Simulation summary

r²SCAN+rVV10 run on bare NiSi(010), in the setting Pnma, whose b is the shortest axis, Si atom (bonded to 4 I, and to Si of the surface) of intact adsorbed SiI4, coverage 0.89 per nm² (remark: the thin slab distorts; the surface is metastable, as it has a lower form; partly dissociated, with a bond stretched by over 18%; at best metastable, as a reacted form is lower) finished: shortest Si-I bond distance = 2.48 Å, longest Si–I bond length = 2.88 Å, Si–Si bond distance to the substrate surface = 2.43 Å, perpendicular height above the outermost heavy atom of the adsorbate-free substrate = 2.3 Å